Calculated properties

Compound & Case & Method & Remark & Result \\
\hline
wet-etch step in which aqueous OH⁻ breaks the In-P bond of the InP cluster model In(OH)2(H2O)-PH2 & no additional explicit waters, 1 M etchant, hydrolysis path & LC-ωPBE-D3(BJ)/SMD//B3LYP-D4 & this method missed its lab check; includes the metal's uptake of water; the metal may hold too few waters; with so few waters the separated reactants lie too high, so the etchant seems too reactive & Gibbs energy of the reactant complex relative to the separated reactants (25 °C) -74.6 kJ/mol; Gibbs energy of the first transition state relative to the separated reactants (In-O forms and In-P breaks, 25 °C) 31.1 kJ/mol; Gibbs energy of the intermediate relative to the separated reactants (with the bond broken and no new group other than water on the metal, 25 °C) 22.6 kJ/mol; Gibbs energy of the product complex relative to the separated reactants (25 °C) -50.7 kJ/mol \\
B-O bond-breaking reaction in wet etching of borosilicate glass (modeled as a B(OH)2-OSi(OH)3 cluster) by aqueous HF & with 2 extra explicit water molecules and 1 M etchant, via an associative route & ωB97M-V/C-PCM//B3LYP-D4 & this method missed its lab check & Gibbs energy of the reactant complex relative to the separated reactants (25 °C) 24.1 kJ/mol; Gibbs energy of the first transition state relative to the separated reactants (B-F forms and H transfer, 25 °C) 62.4 kJ/mol; Gibbs energy of the first intermediate relative to the separated reactants (adduct, 25 °C) 37.3 kJ/mol; Gibbs energy of the second intermediate relative to the separated reactants (adduct, 25 °C) 36.8 kJ/mol; Gibbs energy of the third transition state relative to the separated reactants (B-O breaks, 25 °C) 44.3 kJ/mol; Gibbs energy of the product complex relative to the separated reactants (25 °C) 14.2 kJ/mol \\
wet-etch reaction in which aqueous HF2⁻ breaks the Ge-Ge bond of germanium modeled as a GeH2(GeH3)-GeH3 cluster & 6 more waters included explicitly, 1 mol dm⁻³ etchant, proceeds directly with no adduct & ωB97M-V/SMD//B3LYP-D4 & this method missed its lab check & Gibbs energy of the reactant complex relative to the separated reactants (25 °C) 29.6 kJ/mol; Gibbs energy of the intermediate relative to the separated reactants (with the bond broken and a new group on the center, 25 °C) 150.0 kJ/mol; Gibbs energy of the second transition state relative to the separated reactants (H transfer, 25 °C) 152.4 kJ/mol; Gibbs energy of the product complex relative to the separated reactants (25 °C) 30.9 kJ/mol \\
wet-etch reaction in which aqueous OH⁻ breaks the Ge-Ge bond of germanium modeled as a GeH2(GeH3)-GeH3 cluster & 4 more waters included explicitly, 1 mol dm⁻³ etchant, proceeds directly with no adduct & r2SCAN-D4/SMD//B3LYP-D4 & this method missed its lab check & Gibbs energy of the reactant complex relative to the separated reactants (25 °C) 26.7 kJ/mol; Gibbs energy of the first transition state relative to the separated reactants (Ge-O forms and Ge-Ge breaks, 25 °C) 99.1 kJ/mol; Gibbs energy of the intermediate relative to the separated reactants (with the bond broken and a new group on the center, 25 °C) 86.9 kJ/mol; Gibbs energy of the second transition state relative to the separated reactants (H transfer, 25 °C) 95.0 kJ/mol; Gibbs energy of the product complex relative to the separated reactants (25 °C) 34.3 kJ/mol \\